First-principles data

DFT-HSE06 gives substitutional Al on the Zn site complexed with a Zn vacancy defect in wurtzite OZn (charge 0, spin 1/2, about C1 symmetry, nucleus: Zn with 4 O at 1.94 to 2.00 Å, 2.0 Å from the atom with the most spin) (remark: the isotropic part lacks core polarization) a ⁶⁷Zn HFC tensor eigenvalue of least magnitude of -16.5 MHz, an intermediate-magnitude principal value of the ⁶⁷Zn hyperfine tensor of -17.3 MHz and a largest-magnitude principal value of the ⁶⁷Zn hyperfine tensor of -22.1 MHz.